First-principles data

DFT (PBE) run on L12 MnNi₃ (space group Pm-3m), neutral N in an interstitial position, 32-atom supercell (remark: doubtful) finished: density of states within about 0.4 eV of the Fermi energy = 0.892 states/eV per atom, spin polarization near the Fermi level = 9.59 %, total spin moment per cell = 37.86 Bohr magnetons